At the DFT (r2SCAN) level, orthorhombic Hf3GeSi (space group Cmmm) shows a shear modulus G of 99.2 GPa and an elastic modulus of 243 GPa.
According to DFT (r2SCAN), monoclinic Ni2TcB2 (space group C2/m) has a shear modulus G of 117.8 GPa and an elastic modulus of 311 GPa.
According to r2SCAN+rVV10, cubic AgBa2Sb (space group Fm-3m) has a shear modulus G of 20 GPa and an elastic modulus of 49 GPa.
According to r2SCAN+rVV10, SrRhCuGe2 (space group I-4m2) has a shear modulus G of 40.1 GPa and an elastic modulus of 104 GPa.
According to DFT (r2SCAN), monoclinic Ta2SrH6 (space group Cc) has a shear modulus G of 61 GPa and an elastic modulus of 153 GPa.
According to DFT (r2SCAN), LaCo2Cu3 (space group P6/mmm) has a shear modulus G of 45 GPa and an elastic modulus of 118 GPa.
At the DFT (r2SCAN) level, orthorhombic Al3OF7 (space group Pmn21) shows a shear modulus G of 87 GPa and an elastic modulus of 214 GPa.
According to DFT-PBEsol, hexagonal V2Ti3N5 (space group P63/mmc) has a shear modulus G of 208 GPa and an elastic modulus of 513 GPa.
At the DFT (r2SCAN) level, tetragonal CoMn4SiB2 (space group I4/mcm) shows a shear modulus G of 126 GPa and an elastic modulus of 297 GPa.
According to r2SCAN+U, grattarolaite (Fe3O7P) (space group R3m) has a shear modulus G of 54 GPa and an elastic modulus of 145 GPa.
According to DFT (r2SCAN), tetragonal Mn2MgCaGe2 (space group P4mm) has a shear modulus G of 39 GPa and an elastic modulus of 95 GPa.
At the DFT (r2SCAN) level, Li3Fe4As3P (space group P4mm) shows a shear modulus G of 29 GPa and an elastic modulus of 72 GPa.
At the DFT (r2SCAN) level, Sc2Mn3Co (space group Cmcm) shows a shear modulus G of 59 GPa and an elastic modulus of 143 GPa.
According to DFT (r2SCAN), triclinic Ga4Fe4MnCd3S16 (space group P1) has a shear modulus G of 20 GPa and an elastic modulus of 51 GPa.
At the DFT-PBEsol level, orthorhombic Al4Ni3Tc7V7B14 (space group Amm2) shows a shear modulus G of 167 GPa and an elastic modulus of 413 GPa.
At the r2SCAN+U level, double perovskite FeCa2SbO6 shows a shear modulus G of 90 GPa and an elastic modulus of 231 GPa.